DFT results

With LDA, we obtain for LuSbO4 [Cmmm] a bulk modulus K of 192 GPa.
Calculations on MoNb6Pd [#139] with HSE yield a calculated Eg of 0.00 eV.
Calculations on MoIrZn [P4mm] with MS1 yield a near-Fermi-level density of states (DOS, window half-width ≈ 0.2 eV) of 0.398 states/eV per atom.
With HSE06+BSE, we obtain for CaAg2Se2 [#139] an optical transition energy (median) of 3.729 eV.
Calculations on MoSi2-type Au2Al [I4/mmm] (+1% biaxial strain in the (001) plane) with r²SCAN yield a calculated Eg of 0.00 eV. When unstrained Au2Al (phase not stated) is measured, the band gap is 0 eV (metallic, no gap).
With GGA-PBEsol, we obtain for NbVN2 [#25] (superlattice period 2 + 2) a density ρ of 7.472 g/cm³, an average nearest-neighbor distance of 2.115 angstrom, an a of 2.748 angstrom, a lattice parameter b of 2.839 angstrom, a unit-cell edge length c of 9.792 angstrom and a mean nearest-neighbour (NN) distance of niobium for a coordination number of 6 of 2.170 angstrom.
With PET-MAD-S 1.6 (machine-learned potential), we obtain for AuPd [#141] a lowest ω_opt(Γ) (< 0 if imaginary) of 106.1 1/cm.
Calculations on MgCd2AsClI2 [Pm] with GGA-PBEsol yield a ΘD (elastic) of 129.7 K.